1. ordered In₀.₅Ga₀.₂₅Al₀.₂₅P [P4̄m2], -0.5% equibiaxial strain in (001): HSE06@PBE calculated direct band gap 2.078 eV